1. TaIrSi(010) surface (#62), thickness t = 7.6 Å: rev-vdW-DF2 (remark: doubtful: it includes the strain energy of another functional's geometry) surface energy σ 3.13 J/m^2